{"compound": "clean ZrN(100) surface", "system": "etch step *NH2 + *NH → *N + NH3(g) (NH3 forming from NH2 and a neighbouring NH; once the site has reacted with 3 HF), 1.36 nm² cell", "method": "r2SCAN+rVV10", "remark": "its electronic state is in doubt; the saddle covers only a later part of the step", "N-H distance at the transition state (a bond that the reaction forms) [Å]": 1.43, "N-H distance at the transition state (a bond that the reaction breaks) [Å]": 1.22, "N-Zr distance at the transition state (a bond that the reaction breaks, shorter of two) [Å]": 2.21, "N-Zr distance at the transition state (a bond that the reaction breaks, longer of two) [Å]": 3.28, "lower bound on the transition state's imaginary frequency [cm-1]": 1107}
{"compound": "θ-TaN(0001) terminated by a full layer of NH at the sites of the next N layer", "system": "reaction N-Ta(NtBu)(NEt2)2* + NH2 → N-Ta(NtBu)(NEt2)(NEtCHMe)* + NH3 (hydrogen abstraction by a radical; following N-H* + Ta(NtBu)(NEt2)3 → N-Ta(NtBu)(NEt2)2* + HNEt2; the grafted Ta is bonded to one N of the surface), 0.89 nm² cell", "method": "r2SCAN+rVV10", "N-H distance at the transition state (a bond that the reaction forms) [Å]": 1.56, "C-H distance at the transition state (a bond that the reaction breaks) [Å]": 1.19, "lower bound on the transition state's imaginary frequency [cm-1]": 308}